hexagonal boron nitride, (B_{N} + C_{N}) complex, at the measured lattice, charge 0, spin 1/2, about C1 symmetry, nucleus: B with 2 N at 1.45 to 1.48 Å and 1 C at 1.61 Å, 3.36 Å from the atom with the most spin
functional: HSE06
¹¹B quadrupolar coupling constant C_Q: 3.53 MHz
asymmetry of the EFG tensor: 0.09
atomic spin population (Voronoi partitioning): 0.040 electrons
local s-channel spin population (PAW-sphere projection): 0.007 electrons
p-orbital spin population in the atom's PAW sphere: 0.019 electrons